tetragonal LaPtGe [I4₁md] was studied in r²SCAN, where its mean energy for a set of vacant lattice sites equals 1.96 eV. Within r2SCAN+rVV10, orthorhombic CsKSnBi [Pbcm] is found to have a mean energy for a set of vacant lattice sites of 0.59 eV.